First-principles data

With r2SCAN, we obtain for a dilute solid solution of yttrium in PtZrSi [Pnma] (remark: it replaces Zr; with a chemical potential of -2.33 eV for the replaced atom) a heat of solution with respect to the pure elemental solute of -1.99 eV.

Calculations on a dilute solid solution of arsenic in Cr2B [I4/mcm] with r2SCAN (remark: it replaces Cr; with a chemical potential of 0.0 eV for the replaced atom) yield a heat of solution with respect to the pure elemental solute of 1.92 eV.

Calculations on a dilute solid solution of iron in H-phase AlTi2N with r2SCAN (remark: it replaces Al; with a chemical potential of -0.78 eV for the replaced atom) yield a heat of solution with respect to the pure elemental solute of 0.56 eV.

Calculations on a dilute solid solution of manganese in CuTiBaAs2 [I-4m2] with r2SCAN (remark: it replaces Ti; with a chemical potential of -1.73 eV for the replaced atom) yield a heat of solution with respect to the pure elemental solute of -1.42 eV.

Calculations on a dilute Mn solute in DyNi2Ga3 [P6/mmm] with r2SCAN (remark: it replaces Ga; with a chemical potential of -0.51 eV for the replaced atom) yield a heat of solution with respect to the pure elemental solute of -0.16 eV.

With r2SCAN, we obtain for a dilute solid solution of arsenic in cementite-type Pd3Si (remark: it replaces Si; with a chemical potential of -2.33 eV for the replaced atom) a heat of solution with respect to the pure elemental solute of -1.33 eV.

With r2SCAN, we obtain for a dilute solid solution of barium in GaCoZr [P-62m] (remark: it replaces Zr; with a chemical potential of -0.87 eV for the replaced atom) a heat of solution with respect to the pure elemental solute of 3.14 eV.

Calculations on a dilute solid solution of cobalt in Nb4BaO6 [P4/mmm] with r2SCAN (remark: it replaces Nb; with a chemical potential of -0.21 eV for the replaced atom) yield a heat of solution with respect to the pure elemental solute of 1.84 eV.